First-principles data

the monoclinic MoRu₂ (110) surface (space group C2/m) (10.5 Å thick film) was studied in GGA-PBEsol, where its DOS within ~0.2 eV of EF equals 1.022 states/eV per atom.